Calculations on the gas-phase reaction SnH2(NH2Me) → SnH2 + MeNH2 with ωB97M(2)//PBE0-D3(BJ) (remark: not checked against measurements) yield a BDE at 298 K of 98.1 kJ/mol.
Calculations on the gas-phase reaction Al(tfac)3 → Al(tfac)2 + tfac (tfac: trifluoroacetylacetonato) with PBE0-D3(BJ) (remark: not checked against measurements) yield a BDE at 298 K of 403.1 kJ/mol and a reaction entropy ΔS_r (298 K, 1 bar) of 218 J/(mol K).
With PBE0-D3(BJ), we obtain for the gas-phase reaction Sc(tBu)Cl2 → ScCl2 + tBu (remark: not checked against measurements) a BDE at 298 K of 240.6 kJ/mol and a reaction entropy ΔS_r (298 K, 1 bar) of 178 J/(mol K).
Calculations on the gas-phase reaction Ni(C2H4)(CO)3 → Ni(CO)3 + C2H4 with r²SCAN-D4//PBE0-D3(BJ) (remark: this method missed its lab check) yield a BDE at 298 K of 87.3 kJ/mol.
With r²SCAN-D4//PBE0-D3(BJ), we obtain for the gas-phase reaction In(acnac) → In + acnac (acnac: 4-methylamino-3-penten-2-onato) (remark: not checked against measurements; spin-orbit coupling is treated only roughly) a BDE at 298 K of 342.3 kJ/mol.
With ωB97M(2)//PBE0-D3(BJ), we obtain for the gas-phase reaction AsMe2(NHMe) → AsMe2 + NHMe (remark: not checked against measurements) a BDE at 298 K of 271.5 kJ/mol.
Calculations on the gas-phase reaction TaCl4(Me-amd) → TaCl3(Me-amd) + Cl (Me-amd: N,N'-dimethylacetamidinato) with ωB97M(2)//PBE0-D3(BJ) yield a BDE at 298 K of 377.5 kJ/mol.
With ωB97M-V//PBE0-D3(BJ), we obtain for the gas-phase reaction LaPhCl2 → LaCl2 + Ph (remark: not checked against measurements) a BDE at 298 K of 341.0 kJ/mol, a Gibbs free energy change of the reaction at 298 K and 1 bar of 292 kJ/mol, a Gibbs free energy change of the reaction at 500 K and 1 bar of 256 kJ/mol and a Gibbs free energy change of the reaction at 700 K and 1 bar of 220 kJ/mol.
With PBE0-D3(BJ), we obtain for the gas-phase reaction SiH3(NEtMe) → SiH3 + NEtMe (remark: not checked against measurements) a BDE at 298 K of 351.4 kJ/mol and a reaction entropy ΔS_r (298 K, 1 bar) of 170 J/(mol K).
Calculations on the gas-phase reaction In(hmds)3 → In(hmds)2 + hmds (hmds: bis(trimethylsilyl)amido) with ωB97M-V//PBE0-D3(BJ) (remark: not checked against measurements) yield a BDE at 298 K of 357.4 kJ/mol, a Gibbs free energy change of the reaction at 298 K and 1 bar of 276 kJ/mol, a Gibbs free energy change of the reaction at 500 K and 1 bar of 220 kJ/mol and a Gibbs free energy change of the reaction at 700 K and 1 bar of 165 kJ/mol.
With CCSD(T)//PBE0-D3(BJ), we obtain for the gas-phase reaction Cu(nacnac)(C2H4) → Cu(nacnac) + C2H4 (nacnac: N,N'-dimethyl-2,4-pentanediiminato) a BDE at 298 K of 137.4 kJ/mol.
Calculations on the gas-phase reaction NbI5 → NbI4 + I with r²SCAN-D4//PBE0-D3(BJ) (remark: not checked against measurements) yield a BDE at 298 K of 139.8 kJ/mol.
Calculations on the gas-phase reaction ZrCp2Br2 → ZrCp2Br + Br with CCSD(T)//PBE0-D3(BJ) (remark: not checked against measurements) yield a BDE at 298 K of 363.4 kJ/mol.
Calculations on the gas-phase reaction Cu(hfac)(OH2) → Cu(hfac) + H2O (hfac: hexafluoroacetylacetonato) with ωB97M-V//PBE0-D3(BJ) (remark: this method missed its lab check) yield a BDE at 298 K of 80.7 kJ/mol, a Gibbs free energy change of the reaction at 298 K and 1 bar of 44 kJ/mol, a Gibbs free energy change of the reaction at 500 K and 1 bar of 18 kJ/mol and a Gibbs free energy change of the reaction at 700 K and 1 bar of -8 kJ/mol.
With ωB97M(2)//PBE0-D3(BJ), we obtain for the gas-phase reaction BH2(NEt2) → BH(NEt2) + H (remark: not checked against measurements) a BDE at 298 K of 445.7 kJ/mol.
Calculations on the gas-phase reaction BCl2(O2CH) → BCl2 + O2CH with r²SCAN-D4//PBE0-D3(BJ) (remark: not checked against measurements) yield a BDE at 298 K of 484.9 kJ/mol.
With ωB97M(2)//PBE0-D3(BJ), we obtain for the gas-phase reaction BiCl2(NCO) → BiCl2 + NCO (remark: not checked against measurements) a BDE at 298 K of 291.7 kJ/mol.
Calculations on the gas-phase reaction InMe2(CF3) → InMe2 + CF3 with PBE0-D3(BJ) (remark: not checked against measurements) yield a BDE at 298 K of 255.2 kJ/mol and a reaction entropy ΔS_r (298 K, 1 bar) of 153 J/(mol K).
Calculations on the gas-phase reaction SiCl3(OiPr) → SiCl2(OiPr) + Cl with CCSD(T)//PBE0-D3(BJ) yield a BDE at 298 K of 467.5 kJ/mol.
Calculations on the gas-phase reaction ZnMeCl → ZnMe + Cl with r²SCAN-D4//PBE0-D3(BJ) yield a BDE at 298 K of 455.0 kJ/mol.
With ωB97M(2)//PBE0-D3(BJ), we obtain for the gas-phase reaction ZnMe(OEt) → ZnMe + OEt (remark: not checked against measurements) a BDE at 298 K of 371.4 kJ/mol.
Calculations on the gas-phase reaction SiH(NMe2)3 → SiH(NMe2)2 + NMe2 with ωB97M(2)//PBE0-D3(BJ) (remark: not checked against measurements) yield a BDE at 298 K of 411.7 kJ/mol.
With CCSD(T)//PBE0-D3(BJ), we obtain for the gas-phase reaction HfCl3(SMe) → HfCl3 + SMe (remark: not checked against measurements) a BDE at 298 K of 371.2 kJ/mol.
With ωB97M-V//PBE0-D3(BJ), we obtain for the gas-phase reaction AlCl2(OiPr) → AlCl2 + OiPr (remark: not checked against measurements) a BDE at 298 K of 480.1 kJ/mol, a Gibbs free energy change of the reaction at 298 K and 1 bar of 426 kJ/mol, a Gibbs free energy change of the reaction at 500 K and 1 bar of 386 kJ/mol and a Gibbs free energy change of the reaction at 700 K and 1 bar of 347 kJ/mol.